First-principles data

compound  symmetry  system  method  net spin moment of the cell [μB]  largest spin moment on one atom [μB]
Ba2LaTaO6  R-3  Sc substituting for Ba, 1 in 8  mTASK  1  0.509